With HSE, we obtain for Ba2Co3Rh3Pb4 (space group P6/mmm) (superlattice, 1/1 stacking) (remark: doubtful) a density of electronic states g(E) within roughly 0.4 eV on either side of the Fermi level of 0.486 states/eV per atom, a spin polarisation of the electronic states near the Fermi level of -9.78 % and a max. atomic spin moment ms of 2.071 Bohr magnetons.
With r²SCAN, we obtain for Sc6Ru4FeCo (space group Pmma) (superlattice, 2/2 stacking) a density of electronic states g(E) within roughly 0.4 eV on either side of the Fermi level of 0.663 states/eV per atom, a spin polarisation of the electronic states near the Fermi level of -29.23 % and a max. atomic spin moment ms of 2.690 Bohr magnetons.
Calculations on ZrTiNb4Cd2 (space group Pmmm) (2 + 2 superlattice) with HISS yield a density of electronic states g(E) within roughly 0.4 eV on either side of the Fermi level of 0.837 states/eV per atom.
With r²SCAN+SOC, we obtain for Pt5Sn (space group Cmmm) a density of electronic states g(E) within roughly 0.4 eV on either side of the Fermi level of 0.722 states/eV per atom.
With vdW-DF2, we obtain for HfTiZr2Ta4Ge4 (space group P4mm) (superlattice, 1/1 stacking) a density of electronic states g(E) within roughly 0.4 eV on either side of the Fermi level of 0.549 states/eV per atom.
With GGA-PBEsol, we obtain for Ti3Sn (space group Pm-3m) a density of electronic states g(E) within roughly 0.4 eV on either side of the Fermi level of 1.470 states/eV per atom.
Calculations on Hf2TaNbCr8 (space group P-4m2) (1 + 1 superlattice) with WC yield a density of electronic states g(E) within roughly 0.4 eV on either side of the Fermi level of 0.777 states/eV per atom.
With WC, we obtain for YCoFeGe2 (space group I-4m2) a density of electronic states g(E) within roughly 0.4 eV on either side of the Fermi level of 0.672 states/eV per atom.